Simulation summary

## solid Al2(C7H13N2)2(Me)4 (C7H13N2 has SMILES CC(C)[N-]C1=NCCC1), molecular crystal, space group P21/c, 2 formula units per primitive cell
rev-vdW-DF2 results
density: 1.149 g/cm³
lattice constant along the unique axis: 8.360 Å
lowest optical phonon wavenumber at Γ: 36 cm-1

## parallel bilayer of ZrS2 on H-MoTe2 in AbA BcA stacking, site letters run upward, cations lowercase and anions uppercase, layers constrained to equal in-plane lattice constants
rev-vdW-DF2 with spin-orbit coupling results
remark: not checked against measurements; rough, as the gap is nearly or fully closed
valence band maximum relative to the vacuum above (at K): -5.497 eV
share of the valence band maximum on layer 1 from the bottom: 100 %
share of the valence band maximum on layer 2 from the bottom: 0.00 %
conduction band minimum relative to the vacuum above (at M): -5.614 eV
share of the conduction band minimum on layer 1 from the bottom: 3 %
share of the conduction band minimum on layer 2 from the bottom: 97 %